At the r2SCAN+rVV10 level, Tl2SiS3 (P-1) shows a formation energy per atom of -0.69 eV/atom.